amorphous SiO2 (densified), reaction Si-O + NH3 → Si-NH2 + H-O of one molecule with one Si-O bond, representative scissile bond of 1.62 Å, attacked Si center 4-fold coordinated by O, departing O 2-fold by Si with a bond angle of 137°
functional: r2SCAN+rVV10
remark: this method missed its lab check on reaction energies; the glass is a bond-switching model; other bonds change too; the attacked bond doesn't fully break
free energy change of the reaction at 25 °C with every gaseous species at 1 bar: 2.03 eV
free energy change of the reaction at 400 °C with every gaseous species at 1 bar: 2.67 eV
free energy change of the reaction at 900 °C with every gaseous species at 1 bar: 3.48 eV

beta-trisilicon tetranitride, B–Ge defect pair (B_Si–Ge_Si), charge 0, spin 1/2, about Cs symmetry, nucleus: B with 4 N at 1.58 to 1.69 Å, part of the defect, 1.69 Å from the atom with the most spin
functional: PBEsol on HSE06 geometries
isotropic ¹¹B hyperfine coupling constant: -10.0 MHz
b(¹¹B) (A∥ = a + 2b): 1.20 MHz
e²qQ/h for ¹¹B: 0.75 MHz
spin density integrated over the atom's Voronoi cell: -0.007 electrons

monoclinic zirconium(IV) oxide in P21/c, Ti–F defect pair (Ti_Zr–F_i), charge -2, spin 1/2, about C1 symmetry, nucleus: Ti with 7 O at 1.97 to 2.44 Å, part of the defect and with the most spin
functional: DD-PBE0 on HSE06 geometries
spin density integrated over the atom's Voronoi cell: 0.895 electrons

amorphous InGaZnO4 slab bearing 6.9 OH per square nanometer of surface, band of the bend of OH bonded to Ga and In (the higher in wavenumber of 2 such; one mode per cell) at the reacting site before the step O-AlCl2* + H2O → O-AlCl(OH)* + HCl (earlier: AlCl3 monomer binds at O-H and loses Cl as HCl), 1.2 nm² per periodic cell
functional: rev-vdW-DF2
remark: not checked against measurements; one small patch, and a learned potential made the glass
infrared intensity per cell for polarization perpendicular to the surface: 3.3 km/mol

amorphous In-Ga mixed oxide with a molar In-to-Ga ratio of 1:1, O atom (bonded to 4 In; to 3 In without the defect; 3.02 Å from the defect) at an O vacancy with one H 3.2 Å away (charge -1; as H on metal; the missing O was bonded to 3 In and 1 Ga; the metals nearest to the vacant site are Ga at 1.7 Å, In at 1.8 Å, In at 2.5 Å, Ga at 3.6 Å and Ga at 3.7 Å)
functional: LAK on r2SCAN geometries
remark: such values missed their lab check; a learned potential made the glass; metals trap two of the electrons, and in HSE06 such forms are almost never as stable as charge +1
nuclear quadrupole coupling constant C_Q of ¹⁷O: -3.14 MHz

cubic BN (F-43m) with a 6.25% Be fraction on the B sublattice (5.3×10²¹ cm⁻³), without spin-orbit coupling, periodic arrangement of neutral dopant atoms, undoped bulk r2SCAN cell dimensions
functional: LAK on r2SCAN geometries
remark: the same calculation in HSE06 missed its lab check
calculated doping-induced change in the separation of the host-like conduction and valence band edges: -0.004 eV

N_O point defect close to the interface of amorphous HfO2 on amorphous InGaZn4O7, 0.7 Å from interface 2 in a-HfO2, coordinated by 3 Hf
functional: HISS
remark: one site in one model; shallow levels aren't counted; the defect moves or rebonds away from this site; includes a wider rearrangement of the stack; a more oxidized form may be more stable; its depth differs with its charge
stable defect charge at EF − EV = 0, with EV that of a-InGaZn4O7: 5 e
defect charge state with the Fermi level at the conduction band edge of amorphous InGaZn4O7: -1 e

gas-phase protolysis InCp + CH3SH → In(CH3S) + CpH
functional: transition-state theory with Eckart tunneling on r2SCAN-D4//ωB97X-D3(BJ)
remark: the same calculation in ωB97M-V missed its lab check on rates
log10 of the high-pressure-limit rate constant (cm³ molecule⁻¹ s⁻¹) at 100 °C: -19.1
log10 of the high-pressure-limit rate constant (cm³ molecule⁻¹ s⁻¹) at 200 °C: -17.9
log10 of the high-pressure-limit rate constant (cm³ molecule⁻¹ s⁻¹) at 300 °C: -17.2
log10 of the high-pressure-limit rate constant (cm³ molecule⁻¹ s⁻¹) at 400 °C: -16.6

aluminium nitride, Hf–Zn defect pair (Hf_Al–Zn_Al), charge -1, spin 1/2, about Cs symmetry, nucleus: Zn with 4 N at 2.00 to 2.05 Å, part of the defect, 3.05 Å from the atom with the most spin
functional: r2SCAN on HSE06 geometries
remark: the sign means little, as η is near 1
CQ(⁶⁷Zn): -8.14 MHz

hydroxylated bixbyite In2O3(111), with 3.4 bridging OH per nm², C atom (in C2H6In; bonded to 3 H and In; C-In 2.17 Å) of the adsorbed product of the step O-H* + InMe3 → O-InMe2* + CH4, coverage 0.56 per nm²
functional: r2SCAN ΔSCF on r2SCAN+rVV10 geometries
remark: its lab check passed, but had no case like this; the product may have lower forms
EB(C 1s) (adsorbate-free surface E_vac = 0, calibrated to one experimental line): 288.34 eV

cobalt monosilicide in P213, freestanding (100) thin film (t = 1.75 nm), 32 atomic planes, top and bottom both Co/Si-terminated, each 0.87 Å from the next Co/Si layer inward as cut, ordered overlayer of 5.2 O adatoms per nm² on the upper surface
functional: PBEsol on rescaled r2SCAN geometries
remark: not checked against measurements
energy of adsorption per oxygen atom from 1/2 O2, negative when bound, neglecting zero-point vibrations: -2.73 eV

H/Ru(0001) (1 ML, fcc hollow), C atom (in a molecule with no bond to the surface; bonded to H and 2 C; one of 4 alike) of intact adsorbed benzotriazole, surface coverage 0.99 nm⁻²
functional: RPBE ΔSCF on r2SCAN+rVV10 geometries
remark: its lab check passed, but had no case like this; a charge-transfer final state, so the main line may lie higher
BE(C 1s) relative to the Fermi edge with single-line experimental calibration: 284.16 eV

elemental rhodium in Fm-3m, cleavage along a (111) plane doped with P at Rh sites, P coverage 4.0 atoms nm⁻² or 1 per 4 primitive 1×1 cells, no net cell charge, cleavage through a 2.19 Å interlayer gap, P on the relaxed free surface after separation
functional: r²SCAN
work function Φ (of the face with P): 4.90 eV

H-terminated Si0.5Ge0.5(100)-(2×1) (one H per dimer atom), band of the antisymmetric Hf-N stretch of N bonded to two C and Hf (mixed with the rock of CH3 bonded to C; one mode per cell) at the reacting site after the step Si-H* + Hf(NEtMe)4 → Si-Hf(NEtMe)3* + HNEtMe, 1.2 nm² per periodic cell
functional: PBEsol
remark: one random arrangement of the alloy; the product may have lower forms
band position (harmonic approximation): 568 cm⁻¹

iridium in Fm-3m, cleavage along a (100) plane decorated with H interstitials, hydrogen sheet of 27.08 atoms per nm², i.e. 2 per primitive 1×1 cell, uncharged cell, split between atomic planes separated by 1.92 Å, surface then relaxed with the hydrogen on it
functional: r²SCAN
Bader charge on H: -0.12 e
shortest H-Ir interatomic distance: 1.784 Å
z(H) − z(topmost host atom): 1.16 Å

titanium trialuminide in I4/mmm, V_Al–S complex, lowest-energy Al site, S coordinated by 4 Ti and 8 Al
functional: r²SCAN
remark: not checked against measurements
binding energy Eb between the vacancy and the S interstitial (zero-point vibrations omitted, positive if binding is favourable): 4.61 eV
interstitial S–vacancy binding energy including zero-point energy (positive = attractive): 4.64 eV

aqueous cleavage of the In-N bond of In(OH)2(H2O)-NHIn(OH)2(H2O) (a cluster model of InN) by H2O2 (keeping its O-O bond), 3 additional explicit H₂O, etchant at 1 mol L⁻¹, path starting with binding of the new group at the metal center
functional: r2SCAN-D4/SMD//B3LYP-D4
remark: this method missed its lab check; the metal has fewer neighbors than in many solids, so may react far more easily than its film; the metal may hold too few waters; ωB97M-V's barriers on metals are below measured ones; forms with a further bridge, which can be much lower, were left out
overall free-energy barrier ΔG‡ (25 °C, largest climb from the reactants or any earlier minimum): 55.0 kJ/mol
log10 of the per-bond transition state theory rate in s⁻¹ at 25 °C in 1 M etchant: 3.2

cubic Y2O3 in Ia-3, F on O's site next to Ge on Y's site, charge -1, spin 1/2, on the Y site with 6 O at a mean 2.28 Å, about C1 symmetry, nucleus: O with 3 Y at 2.13 to 2.22 Å, 3.39 Å from the atom with the most spin
functional: r2SCAN on HSE06 geometries
remark: in a test radical the isotropic part was over 25% off the all-electron value
isotropic ¹⁷O hyperfine constant A_iso: -12.6 MHz
¹⁷O anisotropic hfi parameter (A∥ − a)/2: -2.13 MHz

extra O atom at an interstitial site near the amorphous HfO2/amorphous In2O3 interface, 1.1 Å into the amorphous In2O3 from interface 2, bonded to 2 In + 1 O at charge +2, bonded to 1 Hf + 3 In at charge -2
functional: TASK
remark: one site in one model; the glass itself may hold the carrier; includes a wider rearrangement of the stack; the defect moves or rebonds away from this site; not converged with the cell's size; its depth differs with its charge; the same calculation in HSE06 missed its lab check
ε(+2/0) − E_VBM, a-In2O3: 0.95 eV

SiClI/CoSi2(110) with mixed Co/Si termination
functional: RPBE//rev-vdW-DF2
remark: the same calculation in rev-vdW-DF2 missed its lab check
formation energy w.r.t. HCl(g) + SiH4(g) + HI(g) + H2(g): -1.75 eV

O vacancy with added Cl near the Al2O3/Si(001) interface, interface 1 (upper Si(001) against Al2O3) + 0.2 Å into a-Al2O3
functional: r²SCAN
remark: one site in one model; a metastable level in HSE06; the same calculation in HSE06 missed its lab check
(0/-1) charge transition level above the Si VBM: 0.57 eV

hydroxylated hexagonal La2O3(0001), with 10.0 OH per nm², surface O atom (bonded to H and 2 La, and to Zr of the adsorbate; level with the adsorbate-free surface's top heavy atom; one of 2 alike) beside the adsorbed product of the step O-Zr(C5H5)(NMe2)2* + H2O → O-Zr(C5H5)(NMe2)(OH)* + HNMe2 (earlier: ZrCp(NMe2)3 binds at O-H and loses NMe2 as HNMe2), coverage 0.83 per nm²
functional: PBEsol ΔSCF on r2SCAN+rVV10 geometries
remark: its lab check passed, but had no case like this; one of several forms of this termination; the surface is metastable, as it has a lower form; the product may have lower forms; a little less sure, as it converged slowly
EB(O 1s) (adsorbate-free surface E_vac = 0, calibrated to one experimental line): 534.46 eV

hydroxylated (0001) surface of α-Al2O3 with a bridging OH density of 15.3 nm⁻², reaction W(CO)6 → W(CO)5* + CO (neutral ligand's displacement), in-plane supercell area 1.37 nm²
functional: HSE06-D3(BJ)//r2SCAN+rVV10
remark: not checked against measurements
adsorption energy of the reactant before it reacts (negative values mean binding): -0.57 eV
reaction energy ΔE, separated reactants → separated products: 0.40 eV
E(separated products, best site found) − E(separated reactants): 0.16 eV
energy change from separated reactants to products still adsorbed on the surface: 0.17 eV
E_des of the gaseous product: 0.23 eV

monoclinic HfO2 in P21/c, Ca on Hf's site next to N on O's site, charge -2, spin 1/2, on the O site with 4 Hf at a mean 2.20 Å, about C1 symmetry, nucleus: N with 3 Hf at 2.14 to 2.19 Å and 1 Ca at 2.48 Å, part of the defect and with the most spin
functional: r2SCAN on HSE06 geometries
¹⁴N nuclear quadrupole coupling constant: 5.85 MHz
spin density integrated over the atom's Voronoi cell: 0.815 electrons

amorphous Ga-Zn oxide (Ga:Zn = 1:1), Zn atom (bonded to 5 O; to 4 O without the defect; 3.96 Å from the defect) at an O vacancy holding two H (charge 0; as two H on metals; the missing O was bonded to 2 Ga and 1 Zn; nearest metals Ga at 1.8 Å, Ga at 2.1 Å, Zn at 2.1 Å, Ga at 3.5 Å and Zn at 3.7 Å)
functional: LAK on r2SCAN geometries
remark: such values missed their lab check; a learned potential made the glass
zinc-67 quadrupolar coupling C_Q: 21.0 MHz

anatase titanium(IV) oxide, substitutional Co on the Ti site, total magnetic moment 1 μB for q = 0 and 2 μB for q = -1, metastable configuration at q = -1
functional: r²SCAN
remark: the same atoms are lower as another defect; a lower electronic state was found; the host also self-traps holes; such barriers missed their lab check, and real ones can be far lower
classical barrier to hole trapping by the defect in charge state -1, from configuration-coordinate curves: 0.12 eV
Marcus hole-capture barrier, q = -1: 0.10 eV

elemental tantalum in Im-3m, randomly distributed substitutional Ni on Ta sites, concentration of 3.0 per 100 host sites
functional: PBEsol
theoretical density: 17.0 g cm⁻³
(V − V_perfect)/V_perfect at equal number of lattice sites (uncertainty ≥ 0.5 pp): -1.1 %

Al substituting for Si at the coincidence interface of tetragonal MoSi2(110) with Ti(0001), one solute atom per 0.71 nm², matched at 4:9 surface cells, rotated by 0.1°, Ti strained by 2.8% and 2.5%
functional: r²SCAN
remark: not checked against measurements; an idealized interface, with no sites tried inside the Ti; a lower structure may exist
lowest segregation energy, referenced to a substitutional site in bulk MoSi2 (negative values favour segregation): 0.27 eV

V_Si near the interface of HfO2 over SiO2 on Si(110), 6.5 Å deep on the Si side of interface 1, upper Si(110)/SiO2, 4-fold Si-bonded site, Fermi level at the valence-band maximum of Si, relative to Si
functional: HISS
remark: one site in one model; a nearby site is lower; a lower state of another sort isn't counted; not checked against measurements
formation energy (q = +2): 3.85 eV
formation energy (q = +1): 3.72 eV
formation energy (q = -1): 5.06 eV

slab of Ge(110) whose top-layer atoms are each capped with one H, etch step (*Ge)(*GeH)GeF2 + H2O(g) → (*Ge)GeF2(OH) + *GeH2 (H2O breaking the Ge-Ge chain bond; once the site has reacted with 1 HF), A_cell = 1.36 nm²
functional: transition-state theory on HSE06-D3(BJ)//r2SCAN+rVV10 with a ωB97M-V cluster correction
remark: r2SCAN+rVV10 missed its lab check on barriers
log10(r/s⁻¹) for barrier crossing per vacant site from the gas at 1 Torr and 25 °C: -21.7
log10(r/s⁻¹) for barrier crossing per vacant site from the gas at 1 Torr and 250 °C: -11.6
log10(r/s⁻¹) for barrier crossing per vacant site from the gas at 1 Torr and 600 °C: -6.1
log10 of the rate constant in s⁻¹ for reaction from the adsorbed state at 25 °C: -16.1
log10 of the rate constant in s⁻¹ for reaction from the adsorbed state at 250 °C: -4.4
log10 of the rate constant in s⁻¹ for reaction from the adsorbed state at 600 °C: 1.8

1T-SnSe2 (monolayer, free-standing), defect: In adatom
functional: r2SCAN+rVV10 with spin–orbit coupling
remark: a shallow level, mostly set by the cell's size; depends on the cell's size; such values missed their lab check
charge-state transition level (1+/0) referenced to the VBM: 0.73 eV
charge-state transition level (1+/0) under the CBM: 0.34 eV
(+1/0) charge transition level relative to the vacuum level: -5.56 eV

rhombohedral BaTiO3 in R3m, Ni on Ba's site
functional: DD-RSH-CAM
remark: the carriers may be the host's own; a charge may not be stable; this method missed its lab check
lowest stable defect charge state: -2 e